Calculated properties

Q: What does SOGGA give for the IrCo2Pt (11-20) surface (R-3m) (6.6 Å thin film)?
A: The workfunction is 4.72 eV.

Q: What does HSE06 give for the Mg3BN3 (110) surface (P4/mmm) (8.7 Å thin film)?
A: The electron affinity is 2.77 eV.

Q: What does PBEsol give for Se substituting for Te in Pd2MnTe4 (I41/amd) (1 in 16)?
A: The electronic density of states near the Fermi level (within about 0.4 eV) is 0.656 states/eV per atom, the spin polarization around the Fermi energy is -11.66 %, the cell spin magnetic moment is 10.23 μ_B and the largest local magnetic moment (spin contribution) is 3.164 μ_B.

Q: What does r2SCAN+rVV10 give for Cr incorporated on the Ta sublattice in WC-type TaN (1/18 substitution) (remark: doubtful: the cell isn't fully relaxed)?
A: The substitution energy E_sub is 2.34 eV.